Simulation summary

LAK ΔSCF on r2SCAN geometries run on In-Zn-O in the amorphous phase (In:Zn at. ratio 1:3), nearest metal to an H on metal at an O vacancy holding two H (charge +2) (remark: not checked against measurements; a learned potential made the glass) finished: 1σ scatter in ΔE_B(Zn 2p) over 5 sites where the atom is Zn = 0.29 eV
r2SCAN ΔSCF run on amorphous mixed oxide of indium, gallium and zinc in the atomic proportions 1:3:2, nearest metal to an H on metal at an O vacancy holding one H (charge -1; with two electrons trapped on metals) (remark: not checked against measurements; a learned potential made the glass; some sites may ionize in a larger cell; some sites aren't minima in HSE06; some sites include a lasting rearrangement of the glass; most sites are probably less stable than at charge +1) finished: 1σ scatter in ΔE_B(Zn 2p) over 9 sites where the atom is Zn = 0.26 eV